DFT results

[DFT (r2SCAN)] (111)-oriented monoclinic PrIO5 surface [No. 15]: surface formation energy = 0.9 J/m2
[r²SCAN+rVV10] (011)-oriented orthorhombic GaSr4Sb surface [No. 62]: surface formation energy = 0.7 J/m2
[DFT (r2SCAN)] (001)-oriented tetragonal LiNaS surface [No. 129]: surface formation energy = 0.3 J/m2
[DFT (r2SCAN)] Gd11LuAl20O48 [F222], (011) surface: surface formation energy = 1.7 J/m2
[DFT (r2SCAN)] (01-12)-oriented rhombohedral NiZn9Mg17O27 surface [No. 160]: surface formation energy = 1.0 J/m2
[DFT (r2SCAN)] (103)-oriented orthorhombic Pd4La3Sb4 surface [No. 71]: surface formation energy = 0.8 J/m2
[r²SCAN+U+rVV10] (001)-oriented monoclinic nickel(III) oxide hydroxide surface [No. 8] (remark: may be polar): surface formation energy = 0.7 J/m2
[DFT (r2SCAN)] (101)-oriented monoclinic HgMg2Se3 surface [No. 9]: surface formation energy = 0.4 J/m2
[DFT (r2SCAN)] (210)-oriented tetragonal Ti4BaO6 surface [No. 123]: surface formation energy = 1.3 J/m2
[DFT (r2SCAN)] (001)-oriented orthorhombic NiGdSi2 surface [No. 63]: surface formation energy = 1.5 J/m2
[r²SCAN+rVV10] (211)-oriented orthorhombic Pd2Se surface [No. 62]: surface formation energy = 0.8 J/m2
[r²SCAN+rVV10] (010)-oriented orthorhombic SnCdCu2Te2S2 surface [No. 42]: surface formation energy = 0.4 J/m2
[r²SCAN+U] (10-11)-oriented α-gallium sesquioxide surface [No. 167]: surface formation energy = 1.6 J/m2
[DFT (r2SCAN)] (110)-oriented cubic PtHoSb surface [No. 216]: surface formation energy = 1.3 J/m2
[DFT (r2SCAN)] (100)-oriented scandium orthoaluminate perovskite surface [No. 62]: surface formation energy = 1.8 J/m2
[DFT (r2SCAN)] Ir3Si4 [Pnma], (111) surface: surface formation energy = 1.8 J/m2
[DFT (r2SCAN)] Hf4N3 [R3m], (10-17) surface: surface formation energy = 1.9 J/m2
[DFT (r2SCAN)] (3-1-21)-oriented rhombohedral TiHf12N7 surface [No. 148]: surface formation energy = 2.0 J/m2
[DFT (r2SCAN)] Sc2PdAl [P4/mmm], (101) surface: surface formation energy = 1.5 J/m2
[DFT (r2SCAN)] Y3Pt4Si4 [Immm], (411) surface: surface formation energy = 1.5 J/m2
[DFT (r2SCAN)] (110)-oriented orthorhombic PbGaO4B surface [No. 62]: surface formation energy = 0.8 J/m2
[DFT (r2SCAN)] (012)-oriented orthorhombic PtRh2 surface [No. 62]: surface formation energy = 2.2 J/m2
[DFT (r2SCAN)] Zr5Pb3 [P63/mcm], (11-22) surface: surface formation energy = 1.4 J/m2
[r²SCAN+rVV10] YPtAs [P63/mmc], (0001) surface: surface formation energy = 1.7 J/m2